DFT results

clean rutile TiO$_2$(110) slab, ordered monolayer of the phosphonic acid C6H6F9O3P (R-PO(OH)2 → RPO3H* + H*, R = 1H,1H,2H,2H-perfluorohexyl, H* on a surface anion), 3.49 molecules/nm², 2 per cell by rev-vdW-DF2 (remark: sensitive to the slab's thickness; protons moved, so the layer isn't quite the equation's product) -> n(gauche) for the tail bonds 0 per cell, average number of bonds to the surface 1.5 per molecule, mean O_ads–Ti_surf bond length 2.07 Å
bare Ir(111), ordered monolayer of the alcohol C4H10O (R-OH → RO* + ½ H2, R = butyl), 5.24 molecules per nm², 1 per cell by rev-vdW-DF2 -> n(gauche) for the tail bonds 0 per cell, average number of bonds to the surface 1 per molecule, adsorbate–surface O–Ir bond length 2.01 Å
clean TiN(100) surface, ordered monolayer of the carboxylic acid C13H23F3O2 (R-COOH → RCOO* + ½ H2, R = 12,12,12-trifluorododecyl), 3.74 molecules/nm², 1 per cell by rev-vdW-DF2 -> n(gauche) for the tail bonds 0 per cell, average number of bonds to the surface 2 per molecule, mean O_ads–Ti_surf bond length 2.08 Å
clean Co(0001), ordered monolayer of the sulfonic acid C10H5F17O3S (R-SO3H → RSO3* + ½ H2, R = 1H,1H,2H,2H-perfluorodecyl), 3.17 molecules/nm², 1 per cell by rev-vdW-DF2 -> n(gauche) for the tail bonds 0 per cell, average number of bonds to the surface 3 per molecule, mean O_ads–Co_surf bond length 2.11 Å
hydroxylated α-Al$_2$O$_3$(0001) surface with 15.3 bridging OH groups per nm², ordered monolayer of the aminosilane C15H36N2Si (O-H* + R-SiMe2(NMe2) → O-SiMe2R* + HNMe2, R = 11-aminoundecyl), 2.04 molecules/nm², 2 per cell by rev-vdW-DF2 -> n(gauche) for the tail bonds 0 per cell, average number of bonds to the surface 1 per molecule, mean Si_ads–O_surf bond length 1.67 Å
clean RuAl(110) surface, ordered monolayer of the thiol C4H10S (R-SH → RS* + ½ H2, R = butyl), 5.32 molecules/nm², 2 per cell by rev-vdW-DF2 (remark: r2SCAN+rVV10's magnetism here may be an artefact) -> n(gauche) for the tail bonds 0 per cell, average number of bonds to the surface 2 per molecule, mean S_ads–Ru_surf bond length 2.35 Å
hydroxylated rutile SnO2(110), with 4.7 terminal OH and 4.7 bridging OH per nm², ordered monolayer of the aminosilane C8H21NSi (O-H* + R-SiMe2(NMe2) → O-SiMe2R* + HNMe2, R = butyl), 2.33 molecules/nm², 1 per cell by rev-vdW-DF2 (remark: sensitive to the slab's thickness) -> n(gauche) for the tail bonds 0 per cell, average number of bonds to the surface 1 per molecule, adsorbate–surface Si–O bond length 1.69 Å
bare CoSi2(111), ending in a Si-Co-Si trilayer, ordered monolayer of the thiol C4H10S (R-SH → RS* + ½ H2, R = butyl), 3.28 molecules/nm², 2 per cell by rev-vdW-DF2 -> n(gauche) for the tail bonds 0 per cell, average number of bonds to the surface 2 per molecule, mean S_ads–Si_surf bond length 2.21 Å, mean S_ads–Co_surf bond length 2.33 Å
clean Ni(111), ordered monolayer of the thiol C8H18S (R-SH → RS* + ½ H2, R = octyl), 3.85 molecules/nm², 1 per cell by rev-vdW-DF2 -> n(gauche) for the tail bonds 0 per cell, average number of bonds to the surface 3 per molecule, mean S_ads–Ni_surf bond length 2.36 Å
clean Pt(111), ordered monolayer of the phosphonic acid C6H6F9O3P (R-PO(OH)2 → RPO3H* + ½ H2, R = 1H,1H,2H,2H-perfluorohexyl), 3.75 molecules/nm², 1 per cell by rev-vdW-DF2 -> n(gauche) for the tail bonds 0 per cell, average number of bonds to the surface 2 per molecule, mean O_ads–Pt_surf bond length 2.17 Å
clean rutile GeO$_2$(110) slab, ordered monolayer of the amine C12H27N (R-NH2 → RNH2*, R = dodecyl), 4.2 molecules/nm², 3 per cell by rev-vdW-DF2 (remark: sensitive to the slab's thickness; not every molecule is bonded to the surface) -> n(gauche) for the tail bonds 0 per cell, average number of bonds to the surface 0.67 per molecule, mean N_ads–Ge_surf bond length 2.08 Å
bare Cu(100), ordered monolayer of the sulfonic acid C10H5F17O3S (R-SO3H → RSO3* + ½ H2, R = 1H,1H,2H,2H-perfluorodecyl), 3.16 molecules per nm², 1 per cell by rev-vdW-DF2 -> n(gauche) for the tail bonds 0 per cell, average number of bonds to the surface 4 per molecule, mean O_ads–Cu_surf bond length 2.21 Å